formula; symmetry; system; functional; remark; result
Cd4FeOTe4; I-4; -; SCAN+rVV10; -; magnetic moment per atom 0.40 μB/atom
Zr2Hf3C2N3; Cm; Cl-on-C substitution (next to 3 Hf and 3 Zr), 1 out of 6; PET-OMAD-S (machine-learned potential); -; substitution energy 1.44 eV
IrBa3O7; P4/mbm; (100) surface plane, slab thickness = 7.8 Å; r2SCAN; -; vacuum work function 4.77 eV
LaYNiCu; Amm2; (010) surface, 7.5 Å film; r2SCAN; -; calculated E_gap 0.00 eV
Fe3Co2Ni3; P4mm; -; SevenNet-l3i5 (machine-learned potential); -; heat of formation -0.01 eV atom⁻¹
CuCa4; Pm-3m; Li-on-Cu substitution, 1 out of 8; r2SCAN+SOC; -; DOS near E_F (about ±0.4 eV) 0.988 states/eV per atom
Li4ZnN2; R-3m; (11-20) surface, 9.0 Å film; r2SCAN; -; VBM depth below vacuum 4.02 eV
Y3Pd2Zn; P-3m1; neutral Y vacancy (next to 4 Pd and 4 Zn), 36-atom cell, from the pure elements; PET-MAD-S 1.6 (machine-learned potential); -; ΔE_f 1.81 eV
Ca2VMnO7; Cm; neutral Ca interstitial, 33-atom cell; PBEsol; -; "M_tot per cell 8 μ_B; maximum local spin moment 2.173 μ_B"
Zn8Pd; I4/mmm; (100) surface plane, slab thickness = 8.1 Å; r2SCAN; doubtful; DOS near E_F (about ±0.2 eV) 0.359 states/eV per atom
Hg2SiS4; I-42m; (100) surface, 8.7 Å film; LDA; doubtful: it includes the strain energy of another functional's geometry; surface energy per unit area 0.28 J/m²
LaBaNO; Pca2_1; (100) surface plane, slab thickness = 11.1 Å; HSE06; -; E_vac − E_CBM 1.04 eV